Computed values

[HSE06 on r²SCAN geometries] amorphous InGaZnO4 quenched at 3 K/ps, Ga atom (bonded to 4 O at 1.80 to 1.88 Å), pristine structure from quench run 5 (remark: such values missed their lab check; a learned potential made the glass; the sign means little, as η is near 1): quadrupole interaction constant C_Q of the ⁷¹Ga nucleus = -11.1 MHz